Computed values

HSE06 hybrid DFT predicts that CaNb11Au4 in C2 (middle pair) (remark: doubtful: it includes the strain energy of another functional's geometry) has a defect–defect interaction energy (negative if attractive) of -0.062 eV. HSE06 hybrid DFT gives CLa<sub>4</sub>Ni<sub>3</sub>O<sub>7</sub> in C2 (intermediate defect pair) (remark: doubtful: it includes the strain energy of another functional's geometry) a defect–defect interaction energy (negative if attractive) of -0.063 eV. GGA-PBEsol gives AgPd<sub>8</sub>ZnZr<sub>2</sub> in I4mm (dopants far apart) (remark: doubtful: the result may have an error that comes from the set-up or the analysis) a defect–defect interaction energy (negative if attractive) of -0.886 eV. PET-OMAD-S (machine-learned potential) gives Ge<sub>7</sub>SSbSe<sub>6</sub>Te in P1 (dopants far apart) (remark: doubtful: it includes the strain energy of another functional's geometry) a defect–defect interaction energy (negative if attractive) of 0.198 eV. r2SCAN+D3(BJ) predicts that In3TiGa5Sb9 in P1 (close pair) (remark: doubtful: it includes the strain energy of another functional's geometry) has a defect–defect interaction energy (negative if attractive) of 0.003 eV. HSE06 hybrid DFT gives Al<sub>4</sub>AsGa<sub>12</sub>N<sub>13</sub>P<sub>2</sub> in P3m1 (intermediate defect pair) (remark: doubtful: it includes the strain energy of another functional's geometry) a defect–defect interaction energy (negative if attractive) of -1.752 eV. GGA-PBEsol predicts that Al<sub>9</sub>As<sub>2</sub>GeIn<sub>2</sub>Sb<sub>10</sub> in Pm (near configuration) (remark: doubtful: the cell, or its vacuum, may be too small for this result) has a defect–defect interaction energy (negative if attractive) of -0.049 eV. CHGNet 0.3.0 (machine-learned potential) gives O<sub>12</sub>RuY<sub>7</sub> in P1 (intermediate defect pair) (remark: doubtful: the cell isn't fully relaxed) a defect–defect interaction energy (negative if attractive) of 0.453 eV. PET-OMat-S (machine-learned potential) gives C<sub>5</sub>PtTi<sub>7</sub> in R-3m (intermediate defect pair) a defect–defect interaction energy (negative if attractive) of -0.179 eV. HSE06 hybrid DFT gives Al<sub>5</sub>CdCoNi<sub>2</sub>Pt<sub>3</sub> in C2/m (near configuration) (remark: not the ground state; doubtful: it includes the strain energy of another functional's geometry) a defect–defect interaction energy (negative if attractive) of -0.183 eV. GGA-PBEsol gives C<sub>4</sub>MnMo<sub>5</sub>N<sub>4</sub>Ru<sub>2</sub> in P3m1 (near configuration) (remark: doubtful: the cells may differ in a second way, such as a distortion that only some of them made, so their differences needn't come from the stated change) a defect–defect interaction energy (negative if attractive) of -0.301 eV. MS1 gives BC<sub>5</sub>Mo<sub>2</sub>Si<sub>2</sub>Ta<sub>2</sub> in P3m1 (dopants far apart) (remark: doubtful: it includes the strain energy of another functional's geometry) a defect–defect interaction energy (negative if attractive) of 0.394 eV. HISS gives Al<sub>7</sub>GeTi<sub>8</sub> in Immm (near configuration) (remark: doubtful: it includes the strain energy of another functional's geometry) a defect–defect interaction energy (negative if attractive) of 0.080 eV. PET-OMat-S (machine-learned potential) predicts that Ca<sub>3</sub>ClN<sub>7</sub>Ta<sub>3</sub>W in Cm (intermediate defect pair) (remark: doubtful: the cells may differ in a second way, such as a distortion that only some of them made, so their differences needn't come from the stated change) has a defect–defect interaction energy (negative if attractive) of -2.416 eV. HISS predicts that Mn6Co6WGe5 in Cm (close pair) (remark: doubtful: it includes the strain energy of another functional's geometry) has a defect–defect interaction energy (negative if attractive) of -1.351 eV. HSE06 hybrid DFT predicts that GaLaPd<sub>4</sub>Zn<sub>7</sub> in P1 (intermediate defect pair) (remark: doubtful: it includes the strain energy of another functional's geometry) has a defect–defect interaction energy (negative if attractive) of 0.017 eV. PET-OMAD-S (machine-learned potential) gives La6Pd12PtZn4 in Im-3m (far pair) a defect–defect interaction energy (negative if attractive) of 0.003 eV. CHGNet 0.3.0 (machine-learned potential) gives VAu7Cu8 in C2/m (far pair) a defect–defect interaction energy (negative if attractive) of 0.019 eV. r2SCAN+SOC gives Al<sub>4</sub>C<sub>8</sub>SbTi<sub>11</sub> in Pm (near configuration) (remark: doubtful: it includes the strain energy of another functional's geometry) a defect–defect interaction energy (negative if attractive) of 0.164 eV. HSE06 hybrid DFT predicts that F<sub>16</sub>Rb<sub>6</sub>S<sub>2</sub>Zr<sub>3</sub> in P1 (dopants far apart) (remark: doubtful: it includes the strain energy of another functional's geometry) has a defect–defect interaction energy (negative if attractive) of -3.154 eV. MACE-MPA-0 (machine-learned potential) predicts that Al<sub>8</sub>B<sub>18</sub>Zr in R-3m (dopants far apart) has a defect–defect interaction energy (negative if attractive) of 0.163 eV. rMS-RPBEl predicts that Nb9Bi2S16 in Cm (close pair) (remark: doubtful: it includes the strain energy of another functional's geometry) has a defect–defect interaction energy (negative if attractive) of -0.087 eV. SOGGA predicts that Al<sub>2</sub>B<sub>10</sub>Ga<sub>3</sub>P<sub>15</sub> in P1 (near configuration) (remark: doubtful: the reference from which the result counts may be unsound) has a defect–defect interaction energy (negative if attractive) of 0.182 eV. r2SCAN+rVV10 predicts that Bi<sub>2</sub>BrO<sub>8</sub>Si<sub>3</sub> in P1 (dopants far apart) (remark: doubtful: the cells may be in different spin or electronic states, so their differences needn't come from the stated change) has a defect–defect interaction energy (negative if attractive) of -4.657 eV. GGA-PBEsol predicts that As<sub>3</sub>Cd<sub>6</sub>P<sub>9</sub>Si<sub>5</sub>Sn in P1 (near configuration) has a defect–defect interaction energy (negative if attractive) of 0.030 eV. HSE03 gives Ag<sub>11</sub>AuSn<sub>4</sub> in Pm (dopants far apart) (remark: doubtful: it includes the strain energy of another functional's geometry) a defect–defect interaction energy (negative if attractive) of 0.031 eV. PET-OMat-S (machine-learned potential) gives BrO<sub>9</sub>V<sub>4</sub> in Cm (intermediate defect pair) a defect–defect interaction energy (negative if attractive) of 0.872 eV. DFT-LDA predicts that Al<sub>15</sub>Ga<sub>6</sub>P<sub>19</sub>Si<sub>2</sub> in P1 (dopants far apart) (remark: doubtful: it includes the strain energy of another functional's geometry) has a defect–defect interaction energy (negative if attractive) of -0.241 eV. rVV10 gives ClMo<sub>3</sub>Se<sub>7</sub>Ta in P1 (intermediate defect pair) (remark: doubtful: the cell, or its vacuum, may be too small for this result) a defect–defect interaction energy (negative if attractive) of 0.450 eV. rev-vdW-DF2 gives GaGe<sub>2</sub>Si<sub>13</sub>W<sub>8</sub> in Imm2 (dopants far apart) (remark: doubtful: it includes the strain energy of another functional's geometry) a defect–defect interaction energy (negative if attractive) of 0.279 eV. GAM gives Ga<sub>8</sub>NiPt<sub>5</sub>Sr<sub>2</sub> in Cm (intermediate defect pair) (remark: doubtful: it includes the strain energy of another functional's geometry) a defect–defect interaction energy (negative if attractive) of -0.415 eV. PET-OMat-S (machine-learned potential) gives AsCd<sub>4</sub>Mg<sub>4</sub>S<sub>2</sub>Te<sub>5</sub> in P2 (intermediate defect pair) a defect–defect interaction energy (negative if attractive) of 0.641 eV.